Cl2 Mo1 O1 (C2/m), (100)-oriented surface
functional: r2SCAN+rVV10
work function: 4.99 eV

Ni4 P2 Ti1 (P42/mnm), (201)-oriented surface
functional: r2SCAN meta-GGA
work function: 4.67 eV

Fe4 Na1 Sn12 Y3 (Pm-3n), (110)-oriented surface
functional: r2SCAN meta-GGA
work function: 3.51 eV

Co9 Nb1 Ta2 (P-3m1), (10-10)-oriented surface
functional: r2SCAN meta-GGA
work function: 4.40 eV